First-principles data

PBE+D3(BJ) gives a Bi_Te center (next to 3 Zr) in ZrSnTe4 (No. 164) (6.25% Bi doping) a lattice constant a of 4.001 Å, a lattice constant c of 12.85 Å, a mean distance from the doped site to its 3 nearest neighbours of 3.079 Å and a change in volume per atom of -0.701 %.